Computed values

CaInAl2As (space group P3m1, no. 156), substitutional Zn on the Al site (4-fold site), on 1 of 12 sublattice sites by DFT-PBE → density of states within about 0.4 eV of the Fermi energy 0.366 states/eV per atom
Hf3TiC4 (space group Cmmm), Zr substituting for Ti, 1 in 4 by AM05 → density of states within about 0.4 eV of the Fermi energy 0.154 states/eV per atom